{"formula": "cleavage of SiHCl3* into SiCl3* + H* on a tetragonal MoSi2(112) slab terminated by Si and pre-covered by 1.8 C6H6 per nm²", "case": "1.65 nm² cell", "xc": "harmonic transition-state theory on RPBE//rev-vdW-DF2", "remark": "only an estimate, as no saddle converged; may be too fast, as any rise to the separated fragments isn't counted; the reactant is unbound in this method, so this means little", "log10 of the forward rate constant in s⁻¹ (200 °C)": 4.5, "log10 of the forward rate constant in s⁻¹ (300 °C)": 5.8, "log10 of the forward rate constant in s⁻¹ (400 °C)": 6.8}
{"formula": "pristine Co(0001)", "case": "ordered monolayer of the carboxylic acid C7H5F9O2 (R-COOH → RCOO* + ½ H2, R = 1H,1H,2H,2H-perfluorohexyl), 3.81 molecules per nm², 2 per cell", "xc": "BEEF-vdW on rev-vdW-DF2 geometries", "remark": "not checked against measurements; uncertain by about 0.2 μB", "change in the ferromagnetic slab's spin moment on coating [μB per molecule]": -0.1}
{"formula": "4H-SiC", "sg": "P63mc", "case": "N on C's site next to S on C's site, in its lowest form at each charge", "xc": "DD-r2SCAN", "remark": "the pair may not be bound; not checked against measurements", "relaxation volume (charge +2, Fermi level at the valence band top) [Å³]": 7.6, "relaxation volume (charge +2, Fermi level at the conduction band bottom) [Å³]": 8.6, "slope of the formation energy with tensile biaxial strain in the (001) plane (charge +2, Fermi level at the valence band top) [meV/%]": -274, "slope of the formation energy with tensile strain under uniaxial stress along [100] (charge +2, Fermi level at the valence band top, minimum over orientations) [meV/%]": -120, "slope of the formation energy with tensile strain under uniaxial stress along [100] (charge +2, Fermi level at the valence band top, maximum over orientations) [meV/%]": -102}
{"formula": "wet-etch step in which aqueous NH2O⁻ cleaves the SiC or SiCO model cluster Si(OH)2F-CH2SiH3 at the Si-C bond", "case": "3 further explicit waters, etchant at 1 mol/L, associative path", "xc": "LC-ωPBE-D3(BJ)/SMD//B3LYP-D4", "remark": "this method missed its lab check; the change with temperature is unreliable; B3LYP-D4 and ωB97M-V disagree, so the saddle may be misplaced", "log10 of the Eyring rate per bond in s⁻¹ (80 °C, 1 mol/L of etchant)": -8.6}
{"formula": "clean In0.5Ga0.5As(110) surface", "case": "Cl atom (bonded to In of the surface) of reacted Cl2 (split into Cl (on In) and Cl (on As)), coverage 0.69 per nm²", "xc": "HSE06 ΔSCF on r2SCAN+rVV10 geometries", "remark": "not checked against measurements; the alloy is an ordered stand-in; other products may be lower", "core-level Cl 2p3/2 binding-energy shift (relative to Cl bonded to Cl in gaseous Cl2) [eV]": -5.46}
{"formula": "monoclinic HfO2", "case": "complex of substitutional Zr on the Hf site and substitutional C on the O site, charge +3, spin 1/2, on the O site with 3 Hf at a mean 2.08 Å, about C1 symmetry, nucleus: O with 4 Hf at 2.12 to 2.28 Å, 2.52 Å from the atom with the most spin", "xc": "HSE06", "net p spin on the atom (in its PAW sphere) [electrons]": 0.014}
{"formula": "the reaction Si3H8* → SiH3SiH2SiH2* + H* on Ru/Si-terminated CsCl-type RuSi(110) precovered with 2.1 tmm per nm²", "case": "0.97 nm² cell, tmm: trimethylenemethane", "xc": "harmonic transition-state theory on RPBE//rev-vdW-DF2", "log10 of the reaction probability per collision from the gas (300 °C, if the layer doesn't block it)": -6.0}
{"formula": "hydroxylated β-Ga2O3(010) surface with 5.8 terminal and 5.8 bridging OH groups per nm²", "case": "C atom (in C5H7O2; bonded to 3 H and C; 1.5 Å above the adsorbate-free surface's top heavy atom) of reacted acetylacetone (enol) (split into C5H7O2 (on Ga) and H (on O)), coverage 0.73 per nm²", "xc": "r2SCAN ΔSCF on r2SCAN+rVV10 geometries", "remark": "its lab check passed, but had no case like this; other products may be lower", "core-level C 1s binding energy (from the vacuum level of the adsorbate-free surface, calibrated to one measured line) [eV]": 289.91}